{"formula": "NiIn2O5", "sg": "P42/mbc", "xc": "r²SCAN+U", "crystallographic density D_x [g/cm^3]": 6.65, "energy above the convex hull of competing phases [meV/atom]": 86}